## AlN in P63mc, Al-site C at the (11-20) prism-plane stacking fault, 1/2[1-101] shift, net charge +1 in units of the elementary charge
PBEsol on r²SCAN geometries results
remark: not checked against measurements
segregation energy at the site closest to the fault plane (negative = bound): -0.121 eV
segregation energy at the lowest-energy site near the fault (negative = bound): -0.422 eV

## one Sn atom filling a single Ta vacancy 1.2 Å beneath the Si-terminated (10-12) facet of TaSi2, off-site relaxation of Sn
BEEF-vdW on rescaled rev-vdW-DF2 geometries results
remark: the same calculation in rev-vdW-DF2 missed its lab check on pure metals; reference state: metastable, as a structure with a displaced host atom lies lower
segregation energy relative to the equivalent site 4.2 Å below the surface (negative if this site is favored): -3.35 eV

## Ru in P63/mmc, W on Ru's site at the I2 stacking fault on (0001)
DFT (r2SCAN) results
remark: not checked against measurements
segregation energy at the site closest to the fault plane (negative = bound): -0.086 eV

## Rh in Fm-3m, Te on Rh's site at the top of the slip by 1/6[11-2] on (111)
PBEsol on r²SCAN geometries results
remark: not checked against measurements
segregation energy at the site closest to the fault plane (negative = bound): -0.280 eV

## Cu in Fm-3m, substitutional Mn on the Cu site at the (111) intrinsic stacking fault
RPBE on r²SCAN geometries results
remark: not checked against measurements
segregation energy at the site closest to the fault plane (negative = bound): -0.003 eV

## GaN in P63mc, H_i at the I1 fault lying in the (0001) plane, charge state +1
HSE06 on r²SCAN geometries results
remark: not checked against measurements
minimum segregation energy over sites in the planar fault, for the side of the polar fault on which the defect has the lower energy, negative if bound to the fault: 0.018 eV
minimum segregation energy over sites near the planar fault, for the side of the polar fault on which the defect has the lower energy, negative if bound to the fault: -0.025 eV

## GaAs in F-43m, substitutional Al on the Ga site at the (111) intrinsic stacking fault, charge state 0
r²SCAN (VASP) results
remark: not checked against measurements
segregation energy at the site closest to the fault plane (negative = bound): -0.011 eV
change in the fault energy per 1% of sites (of the Ga sites, estimated for a dilute random solution): -0.3 mJ/m²

## Si in Fd-3m, Sc substituting for Si at the (111) coherent twin boundary, charge state -1
PBEsol on rescaled r²SCAN geometries (VASP) results
remark: not checked against measurements; a lower structure may be missing
segregation energy at the site closest to the fault plane (negative = bound): -0.028 eV
segregation energy at the lowest-energy site near the fault (negative = bound): -0.358 eV